First-principles data

- monoclinic Mn3Ca2O8(100) surface [C2/m]: r²SCAN+U surface energy γ 1.12 J/m²
- RbLa2Ag3Te8 [Cm]: r²SCAN+rVV10 shear modulus 13 GPa, tensile modulus 33 GPa
- LiInSiO4 [Pnma]: DFT (r2SCAN) E_f -2.50 eV/atom
- FeSn4 [P4/mmm], no spin: DFT (r2SCAN) crystal density 7.78 g cm⁻³, cohesive energy per atom 3.32 eV/atom, N(EF) 0.439 per eV per atom
- trigonal calcium magnesium nitride [P-3m1]: r²SCAN+rVV10 shear modulus 84 GPa, tensile modulus 202 GPa
- tetragonal GaCu2BSe4 [I-4], temperature: 300, mass of: Cu, mass: 107.9: Boltzmann equation in r²SCAN, with Cu's mass set to 107.9 average lattice thermal conductivity at room temperature (BTE, r2SCAN) with the atomic mass of one element changed 3.84 W/m-K, largest eigenvalue of κ_lat (r2SCAN, phonon BTE, T = 300 K, one element's mass altered) 3.93 W/m-K, smallest principal component of the lattice thermal conductivity tensor at room temperature from the Boltzmann transport equation with r²SCAN and a modified mass for one element 3.79 W/m-K, κ_lat anisotropy ratio (max/min) at room temperature from the r2SCAN phonon BTE with mass substitution on a single element 1.04, κ_lat (avg., isotopically pure, 300 K, r2SCAN-BTE, mass of one element modified) 3.91 W/m-K, mean phonon Γ/ω at room temperature (r2SCAN BTE, atomic mass of one species altered) 2.30 %
- tetragonal AlAgGeSe4 [I-4], carriers: electrons: HSE06 with spin-orbit coupling where it matters, at 300 K density of states effective mass for electrons mde with the HSE06 hybrid functional 0.64 m_e
- chalcopyrite silver indium telluride: r²SCAN+rVV10 BTE-calculated LTC along the a axis at room temperature using r2SCAN 1.54 W/m-K, component of the lattice thermal conductivity tensor along b at room temperature (DFT-r2SCAN, BTE) 1.54 W/m-K, κL,c(300 K) from DFT (r2SCAN) + phonon BTE 1.67 W/m-K, phonon mean free path at which the normalized cumulative κL reaches 0.5 (BTE with r2SCAN, T = 300 K) 91.1 nm, isotopically pure average lattice thermal conductivity at room temperature (r2SCAN, BTE) 1.59 W/m-K, 4-phonon to total scattering rate ratio for heat-carrying modes (phonon BTE, r2SCAN, 300 K) 35.6 % [measured: thermal conductivity 0.015 W/(cm K) (chalcopyrite), thermal conductivity 1.55 W/(m K) (chalcopyrite)]
- tetragonal V3Tl2O8 [P4bm]: r²SCAN+U wavenumber of the softest optical phonon 14 1/cm
- rhombohedral Sb2AsTe [R-3m]: DFT (r2SCAN) current spin polarization P (majority minus minority) 0.00 %, smallest principal value of the plasma frequency tensor 9.31 eV, maximum plasma frequency over all directions 9.35 eV, ρλ product 7.3 10⁻¹⁶ Ω m², minimum ρλ over the transport axes 7.3 10⁻¹⁶ Ω m², resistivity times electron mean free path along the axis where the product is largest 7.3 10⁻¹⁶ Ω m²
- SbCl5 [P63/mmc], (11-21) surface: r²SCAN+rVV10 surface energy γ 0.09 J/m²
- tetragonal ZnSrAsF [P4/nmm]: DFT (r2SCAN) bulk elastic modulus 60 GPa